DFT results

According to PBEsol, Sc-doped wurtzite AlN with Sc on 16.7% of cation sites (fully relaxed Al40Sc8N48 supercell, one special quasi-random structure) (remark: the same calculation in r2SCAN+rVV10 missed its lab check) has an in-plane optical dielectric constant (perpendicular to c) of 4.98 and an electronic contribution-only relative permittivity ε∞,33, 3 ∥ c of 5.25.
At the r²SCAN+rVV10 level, In-doped wurtzite GaN with In on 16.7% of cation sites ((0001) film, -2% epitaxial strain, one Ga40In8N48 SQS supercell) (remark: this method missed its lab check) shows an in-plane optical dielectric constant (perpendicular to c) of 5.57 and an electronic contribution-only relative permittivity ε∞,33, 3 ∥ c of 5.92.
According to r2SCAN, Lu-doped wurtzite GaN with Lu on 50% of cation sites (fully relaxed Ga24Lu24N48 supercell, one special quasi-random structure) (remark: the same calculation in r2SCAN+rVV10 missed its lab check) has an in-plane optical dielectric constant (perpendicular to c) of 5.85 and an electronic contribution-only relative permittivity ε∞,33, 3 ∥ c of 6.07.
According to LDA, Sc-doped wurtzite GaN with Sc on 33.3% of cation sites ((0001) film, -3% epitaxial strain, one Ga32Sc16N48 SQS supercell) (remark: the same calculation in r2SCAN+rVV10 missed its lab check) has an in-plane optical dielectric constant (perpendicular to c) of 6.09 and an electronic contribution-only relative permittivity ε∞,33, 3 ∥ c of 6.32.
At the r2SCAN level, Sc-doped wurtzite GaN with Sc on 25% of cation sites ((0001) film, 0% epitaxial strain, one Ga36Sc12N48 SQS supercell) (remark: the same calculation in r2SCAN+rVV10 missed its lab check) shows an in-plane optical dielectric constant (perpendicular to c) of 5.66 and an electronic contribution-only relative permittivity ε∞,33, 3 ∥ c of 5.82.
At the r²SCAN+rVV10 level, Cd-doped wurtzite ZnO with Cd on 25% of cation sites ((0001) film, +3% epitaxial strain, one Zn36Cd12O48 SQS supercell) (remark: this method missed its lab check) shows an in-plane optical dielectric constant (perpendicular to c) of 5.07 and an electronic contribution-only relative permittivity ε∞,33, 3 ∥ c of 4.93.
According to r2SCAN, Li-Al co-doped wurtzite ZnO with 25% Li and 25% Al on the cation sites (fully relaxed Zn24Li12Al12O48 supercell, one special quasi-random structure) (remark: the same calculation in r2SCAN+rVV10 missed its lab check) has an in-plane optical dielectric constant (perpendicular to c) of 3.42 and an electronic contribution-only relative permittivity ε∞,33, 3 ∥ c of 3.48.
At the r2SCAN level, In-doped wurtzite GaN with In on 8.33% of cation sites ((0001) film, -2% epitaxial strain, one Ga44In4N48 SQS supercell) (remark: the same calculation in r2SCAN+rVV10 missed its lab check) shows an in-plane optical dielectric constant (perpendicular to c) of 5.38 and an electronic contribution-only relative permittivity ε∞,33, 3 ∥ c of 5.72.
According to r2SCAN, Mg-Hf co-doped wurtzite GaN with 25% Mg and 25% Hf on the cation sites (fully relaxed Ga24Mg12Hf12N48 supercell, one special quasi-random structure) (remark: the same calculation in r2SCAN+rVV10 missed its lab check) has an in-plane optical dielectric constant (perpendicular to c) of 5.54 and an electronic contribution-only relative permittivity ε∞,33, 3 ∥ c of 5.76.
At the HSE06 level, Sr-Sn co-doped wurtzite GaN with 25% Sr and 25% Sn on the cation sites (fully relaxed Ga24Sr12Sn12N48 supercell, one special quasi-random structure) (remark: the same calculation in r2SCAN+rVV10 missed its lab check) shows an in-plane optical dielectric constant (perpendicular to c) of 5.88 and an electronic contribution-only relative permittivity ε∞,33, 3 ∥ c of 5.99.
According to LDA, Y-doped wurtzite GaN with Y on 8.33% of cation sites ((0001) film, -3% epitaxial strain, one Ga44Y4N48 SQS supercell) (remark: the same calculation in r2SCAN+rVV10 missed its lab check) has an in-plane optical dielectric constant (perpendicular to c) of 5.74 and an electronic contribution-only relative permittivity ε∞,33, 3 ∥ c of 6.11.
According to r²SCAN+rVV10, Be-Hf co-doped wurtzite AlN with 12.5% Be and 12.5% Hf on the cation sites (fully relaxed Al36Be6Hf6N48 supercell, one special quasi-random structure) (remark: this method missed its lab check) has an in-plane optical dielectric constant (perpendicular to c) of 4.71 and an electronic contribution-only relative permittivity ε∞,33, 3 ∥ c of 4.96.
At the PBEsol level, wurtzite Ga0.75Sc0.25N with B on 2.08% of the cation sites (stress-free, one quasi-random Ga35Sc12BN48 cell) (remark: the same calculation in r2SCAN+rVV10 missed its lab check) shows an in-plane optical dielectric constant (perpendicular to c) of 6.18 and an electronic contribution-only relative permittivity ε∞,33, 3 ∥ c of 6.39.
According to r2SCAN, Gd-doped wurtzite GaN with Gd on 16.7% of cation sites ((0001) film, 0% epitaxial strain, one Ga40Gd8N48 SQS supercell) (remark: the same calculation in r2SCAN+rVV10 missed its lab check) has an in-plane optical dielectric constant (perpendicular to c) of 5.87 and an electronic contribution-only relative permittivity ε∞,33, 3 ∥ c of 5.97.
At the PBEsol level, Mg-Zr co-doped wurtzite AlN with 8.33% Mg and 8.33% Zr on the cation sites ((0001) film, -1% epitaxial strain, one Al40Mg4Zr4N48 SQS supercell) (remark: the same calculation in r2SCAN+rVV10 missed its lab check) shows an in-plane optical dielectric constant (perpendicular to c) of 4.97 and an electronic contribution-only relative permittivity ε∞,33, 3 ∥ c of 5.27.
At the LDA level, Li-Al co-doped wurtzite ZnO with 16.7% Li and 16.7% Al on the cation sites (fully relaxed Zn32Li8Al8O48 supercell, one special quasi-random structure) (remark: the same calculation in r2SCAN+rVV10 missed its lab check) shows an in-plane optical dielectric constant (perpendicular to c) of 4.08 and an electronic contribution-only relative permittivity ε∞,33, 3 ∥ c of 4.19.